Compound  Space group  Case  Functional  Result
Ba$_4$Pd$_3$Si$_{20}$  Pm-3n, No. 223  -  r2SCAN, with independent particles  k$_{film}$(365 nm) 2.70; film refractive index at 365 nm 3.34
BeCoCr4O8  F-43m  -  r2SCAN+U  calculated energy band gap 3.07 eV
La$_6$IrO$_{12}$  R-3, No. 148  -  Boltzmann equation in r2SCAN  relative coherence contribution to the lattice thermal conductivity at 300 K (BTE, r2SCAN) 9.35 %; mean fractional phonon linewidth ⟨Γ/ω⟩ at T = 300 K from r²SCAN 2.5 %
As$_2$Te$_2$Se  P2$_1$, No. 4  -  rev-vdW-DF2  E$_{form}$ 0.01 eV/atom
RhSbSe  P213  -  r2SCAN with the gap of HSE06, with independent particles  k$_{film}$(365 nm) 2.77; film refractive index at 365 nm 3.60
VWO$_5$  P-1, No. 2  -  r2SCAN+U  calculated minimum direct band gap 1.36 eV; calculated band gap with SOC 1.33 eV
ZnBeSe$_2$  I-42d, No. 122  -  r2SCAN+rVV10  E$_{form}$ -0.88 eV/atom
VMo$_4$GeB$_2$  I4/mcm, No. 140  -  r²SCAN  logarithmic average phonon frequency ω$_{log}$ in r2SCAN 25.1 meV; defect-free London length λ$_L$ 51 nm; intrinsic coherence length ξ$_0$ from r²SCAN 159 nm; spread of SC gap Δ(k) over the FS, r2SCAN 30 %; λ⟨ω²⟩ (r2SCAN) 499 meV²
Os$_{11}$IrSi$_{12}$  P3, No. 143  -  r2SCAN, at 300 K with vibrations  vibrationally corrected r²SCAN volume at 300 K 13.56 A^3/atom
K$_7$Sr$_2$Te$_3$  P-3m1, No. 164  -  r2SCAN+rVV10  bulk modulus 6 GPa
ordered Sn$_{0.5}$Si$_{0.5}$  P6$_3$mc, No. 186  (10-10)-oriented surface  r²SCAN  surface energy per unit area 0.86 J/m2
β-LiAsSe$_2$  -  (310)-oriented surface  r2SCAN+rVV10  surface energy per unit area 0.34 J/m2